Simulation summary

Task: estimate the HSE06 hybrid DFT result for a (101) slab of tetragonal yttrium orthoniobate (14.0 Å film).
Answer: surface energy 1.1 J/m²

Task: estimate the DFT (PBEsol) result for a (110) slab of ordered Ba0.5Sr0.5 (space group Fd-3m) (10.1 Å film).
Answer: surface energy 0.4 J/m²

Task: estimate the MACE-MPA-0 (machine-learned potential) result for a (100) slab of InZnNO (space group Pca21) (8.8 Å film).
Answer: surface energy 1.1 J/m²

Q: What does DFT-LDA give for a (001) slab of ordered Hf0.5Ti0.5N (space group I41/amd) (8.7 Å film)?
A: The surface energy is 1.9 J/m².

Q: What does r²SCAN+SOC give for a (110) slab of CaIrB (calcium iridium boride) (space group C2/m) (10.9 Å film) (remark: doubtful: it includes the strain energy of another functional's geometry)?
A: The surface energy is 1.2 J/m².

Task: estimate the PET-OMAD-S+D3(BJ) (machine-learned potential) result for a (010) slab of TiPdSi (titanium palladium silicide) (space group Pnma) (7.5 Å film).
Answer: surface energy 3.2 J/m²

Task: estimate the WC result for the (110) surface of YSc4 (space group I4/m) (15.5 Å film) (remark: doubtful: it includes the strain energy of another functional's geometry).
Answer: surface energy 1.3 J/m²

Task: estimate the PET-MAD-S 1.6 (machine-learned potential) result for a (010) slab of V-Mo compound VMo2 (space group Cmcm) (13.0 Å film).
Answer: surface energy 3.1 J/m²

Task: estimate the r²SCAN+rVV10 result for a (11-20) slab of ordered HfSb0.25As0.5P0.25 (space group P-6m2) (7.5 Å film) (remark: doubtful: it includes the strain energy of another functional's geometry).
Answer: surface energy 1.7 J/m²

Q: What does DFT-LDA give for a (110) slab of Sn3Se4 (tin selenide) (space group C2/m) (3.8 Å film) (remark: doubtful: it includes the strain energy of another functional's geometry)?
A: The surface energy is 0.5 J/m².

Task: estimate the MACE-MPA-0 (machine-learned potential) result for a (110) slab of orthorhombic barium vanadium trisulfide (23.0 Å film).
Answer: surface energy 0.3 J/m²

Q: What does PET-OMAD-S+D3(BJ) (machine-learned potential) give for the (11-20) surface of Al4PAsSb2 (space group P3m1) (8.3 Å film)?
A: The surface energy is 0.8 J/m².

Task: estimate the MACE-MPA-0 (machine-learned potential) result for a (010) slab of Cs2K2OsO4 (cesium potassium osmium oxide) (space group C2/m) (9.6 Å film).
Answer: surface energy 0.4 J/m²

Q: What does DFT (PBEsol) give for a (010) slab of ordered In0.2Ga0.8P0.2As0.8 (space group Imm2) (6.0 Å film)?
A: The surface energy is 0.7 J/m².

Task: estimate the SevenNet-0 (machine-learned potential) result for the (11-20) surface of KLaS2 (space group R-3m) (12.7 Å film).
Answer: surface energy 0.6 J/m²

Q: What does SCAN give for a (100) slab of Fr2AsOF5 (space group I4mm) (6.4 Å film) (remark: doubtful: it includes the strain energy of another functional's geometry)?
A: The surface energy is 0.1 J/m².

Q: What does r²SCAN-L give for a (10-10) slab of Ca-Zn-Pb compound CaZnPb (space group P63mc) (12.2 Å film) (remark: doubtful: it includes the strain energy of another functional's geometry)?
A: The surface energy is 0.9 J/m².

Task: estimate the mBEEF result for a (10-10) slab of La-In-Al compound La6In2Al (space group P-62m) (7.3 Å film) (remark: doubtful: it includes the strain energy of another functional's geometry).
Answer: surface energy 0.8 J/m²

Q: What does r2SCAN meta-GGA give for a (110) slab of rock-salt lead polonide (13.9 Å film)?
A: The surface energy is 0.2 J/m².

Q: What does DFT (PBEsol) give for a (101) slab of U3Si (triuranium silicide) (space group I4/mcm) (7.3 Å film)?
A: The surface energy is 2.0 J/m².

Q: What does MACE-MPA-0 (machine-learned potential) give for a (001) slab of Ti-Nb compound Ti5Nb2 (space group C2/c) (5.4 Å film) (remark: doubtful: the cells may differ in a second way, such as a distortion that only some of them made, so their differences needn't come from the stated change)?
A: The surface energy is 1.9 J/m².

Task: estimate the DFT (PBEsol) result for the (010) surface of CrIrNi (space group P21/m) (8.3 Å film).
Answer: surface energy 2.8 J/m²

Q: What does MACE-MPA-0 (machine-learned potential) give for a (001) slab of FePTe (space group P21/c) (11.0 Å film)?
A: The surface energy is 0.8 J/m².

Q: What does rev-vdW-DF2 give for a (10-10) slab of Pd6Ge2As (space group P-62m) (11.9 Å film) (remark: doubtful: it includes the strain energy of another functional's geometry)?
A: The surface energy is 1.5 J/m².